Computed values

interstitial H in amorphous InGaZnO4 of low density (4.75 g/cm³), mean over sites | HSE06 (remark: a learned potential made the glass; not checked against measurements) | minimum activation energy for a single proton jump to another O, charge state +1 0.77 eV
doubly H-occupied O vacancy in amorphous gallium zinc oxide (Ga/Zn = 2/1), site average | HSE06 (relaxed in HSE06) (remark: a learned potential made the glass; not checked against measurements) | Ea,min of a single metal-to-metal H hop, q = 0 0.85 eV | lowest single-step Ea (2 M–H → H2, q = 0) 1.39 eV | lowest single-step barrier from two metal-bound H atoms to one metal-bound H and a hydroxyl in charge state 0 1.78 eV
oxygen vacancy in amorphous In–Zn–O (In:Zn = 1:1), O site with 3 In + 1 Zn neighbours, averaged over 4 sites | HSE06 (remark: a learned potential made the glass; not checked against measurements) | lowest single-hop vacancy migration barrier, charge +2 0.53 eV
interstitial H in amorphous In-Ga-Zn-O with an In:Ga:Zn atomic ratio of 4:2:3, site average | DD-PBE0 (remark: a learned potential made the glass; not checked against measurements) | minimum activation energy for a single proton jump to another O, charge state +1 0.68 eV
molecule of H2 occupying an interstice of the amorphous Ga2O3 network, averaged over void-adjacent sites | HISS (remark: a learned potential made the glass; not checked against measurements) | minimum activation energy for one-step splitting of H2 into one metal-bonded H and one OH group at charge 0 0.97 eV | lowest activation barrier ΔE‡ for single-step H2 migration (charge 0) 1.40 eV
molecular H2 at an interstitial site in a-In-Ga-O (In:Ga atomic ratio 1:2), averaged over void-adjacent sites | DD-PBE0 (remark: a learned potential made the glass; not checked against measurements) | minimum activation energy for one-step splitting of H2 into one metal-bonded H and one OH group at charge 0 0.73 eV | lowest activation barrier ΔE‡ for single-step H2 migration (charge 0) 1.02 eV
an O vacancy holding two H in amorphous In-Ga oxide (In:Ga = 1:1), mean over sites | DD-PBE0 (remark: a learned potential made the glass; not checked against measurements; a larger cell would probably lower r2SCAN's barrier at some sites) | lowest single-step Ea (2 M–H → H2, q = 0) 1.54 eV
oxygen vacancy in amorphous In–Zn–O (In:Zn = 1:5), O site with 1 In + 3 Zn neighbours, averaged over 4 sites | HSE06 (remark: a learned potential made the glass; not checked against measurements) | lowest single-hop vacancy migration barrier, charge +2 0.79 eV
interstitial H2 molecule in amorphous In-Ga-Zn oxide (In:Ga:Zn = 1:4:1), averaged over void-adjacent sites | HSE06 (relaxed in HSE06) (remark: a learned potential made the glass; not checked against measurements) | lowest activation barrier ΔE‡ for single-step H2 migration (charge 0) 1.12 eV | minimum activation energy for one-step splitting of H2 into one metal-bonded H and one OH group at charge 0 0.79 eV
an O vacancy holding two H in amorphous In-Ga-Zn oxide (In:Ga:Zn = 5:1:3), mean over sites | HISS (remark: a learned potential made the glass; not checked against measurements; a larger cell would probably lower r2SCAN's barrier at most sites) | lowest single-step barrier from two metal-bound H atoms to one metal-bound H and a hydroxyl in charge state 0 1.50 eV | lowest single-step Ea (2 M–H → H2, q = 0) 1.35 eV
interstitial H in amorphous In-Ga-Zn-O with an In:Ga:Zn atomic ratio of 1:3:2, site average | DD-PBE0 (remark: a learned potential made the glass; not checked against measurements; in r2SCAN it would probably ionise first at some sites; a larger cell would probably lower r2SCAN's barrier at some sites) | min. single-hop energy barrier for hydroxyl formation from H bound to metal, charge state -1 1.14 eV
interstitial H in amorphous In-Ga-Zn-O with an In:Ga:Zn atomic ratio of 4:1:1, mean over 9 sites with 1×In + 1×Zn around each | HSE06 (remark: a learned potential made the glass; not checked against measurements; in r2SCAN it would probably ionise first at some sites) | Ea,min of a single metal-to-metal H hop, q = -1 0.73 eV
an O vacancy in amorphous In-Zn oxide (In:Zn = 1:3), mean over 4 sites with 2 In + 2 Zn around the O site | HSE06 (remark: a learned potential made the glass; not checked against measurements) | lowest single-hop vacancy migration barrier, charge +2 1.04 eV
interstitial H in amorphous Ga-Zn oxide (Ga:Zn = 1:2), mean over 6 sites with 1 Ga + 1 Zn around the site | HSE06 (remark: a learned potential made the glass; not checked against measurements; in r2SCAN it would probably ionise first at some sites; a larger cell would probably lower r2SCAN's barrier at some sites) | min. single-hop energy barrier for hydroxyl formation from H bound to metal, charge state -1 1.27 eV
an O vacancy holding one H in amorphous In-Ga-Zn oxide (In:Ga:Zn = 3:1:1), mean over sites | HSE06 (relaxed in HSE06) (remark: a learned potential made the glass; not checked against measurements; in r2SCAN it would probably ionise first at some sites) | min. single-hop energy barrier for hydroxyl formation from H bound to metal, charge state +1 1.14 eV | Ea,min of a single metal-to-metal H hop, q = +1 1.39 eV
V_O defect in amorphous In-Ga-Zn oxide, In/Ga/Zn = 3/2/1, O site with 2 In + 1 Ga neighbours, averaged over 3 sites | HSE06 (remark: a learned potential made the glass; not checked against measurements) | lowest single-hop vacancy migration barrier, charge +2 0.72 eV